Calculations on B on the P site in ZB InP (neutral defect with 2 unpaired electrons, concentration 1 × 10²⁰ cm⁻³) with r²SCAN + T-matrix and Boltzmann transport (remark: this method missed its lab check; leaves out scattering by the defect's spin or reorientation; rough, as its electronic state depends on the k-points; sensitive to a small gap between the defect's levels) yield a phonon thermal conductivity at 300 K with the defect's mass mismatch but unchanged force constants of 60.2 W/(m K) and a κL (300 K, defect IFC perturbation only) of 16.9 W/(m K).
With HSE06 (partly with r²SCAN force constants) + T-matrix and Boltzmann transport, we obtain for Co on Zn's site in ZnInGaO4 (R3m) (ordered model, charge +1, 4 unpaired electrons, no free-carrier scattering, averaged over directions) (remark: the same calculation in r2SCAN missed its lab check on dopants that give free carriers; the defect's scattering is probably a little low; leaves out scattering by the defect's spin or reorientation; the change in the bonds probably reaches beyond the atoms calculated; the real, disordered material conducts heat much less well) a lattice thermal conductivity at 300 K for a defect concentration of 1 × 10¹⁷ cm⁻³ of 24.6 W/(m K), a 300 K lattice thermal conductivity at a defect density of 1E18 cm-3 of 24.6 W/(m K), a lattice thermal conductivity at 300 K for a defect concentration of 1 × 10¹⁹ cm⁻³ of 24.3 W/(m K), a lattice contribution to the thermal conductivity at 300 K with 1 × 10²⁰ defects per cm³ of 22.4 W/(m K) and a kL (300 K, defect conc. 1e21 cm⁻³) of 16.2 W/(m K).